{"compound": "atomic N adsorbed on GaN(10-10), with one F on each top Ga and one H on each top N", "system": "coverage 1.01 per nm²", "method": "r2SCAN+rVV10", "remark": "at best metastable, as a reacted form is lower in r2SCAN+rVV10; a bond of the surface opens", "d_min(N_ads-Ga_surf) [Å]": 1.86, "shortest adsorbate N–surface N bond length [Å]": 1.38}